- Ho$_{3}$Ir$_{4}$Na$_{2}$Si$_{6}$Sn$_{4}$ (space group P4/mbm): DFT (PBEsol) volume 20 Å³/atom
- MnPt2Zn2Al2 (space group R-3m): hybrid DFT (HSE06) calculated band gap 0.0 eV
- Ca$_{3}$NaS$_{3}$Si (space group Pban), V$_\text{S}$ (q = 0), S-rich: DFT (r2SCAN) formation energy 5.1 eV
- Ga$_{6}$O$_{14}$Sr$_{4}$ (space group R3): hybrid DFT (HSE06) net magnetic moment 0.0 μB/atom